DFT results

- (011) B31 RhGe surface: r2SCAN meta-GGA adsorption energy of whole CH4 in r2SCAN -0.07 eV
- (001) triclinic KW₅ReAsTe₇ surface [P1, triclinic]: r2SCAN meta-GGA adsorption energy of whole CH4 in r2SCAN -0.12 eV
- (010) monoclinic Cu₂ZnSiTeSe₃ surface [Cm, monoclinic]: r2SCAN meta-GGA adsorption energy of whole CH4 in r2SCAN -0.11 eV
- (001) tetragonal ThRh₂Ge₂ surface [I4/mmm, tetragonal]: r2SCAN meta-GGA adsorption energy of whole CH4 in r2SCAN -0.15 eV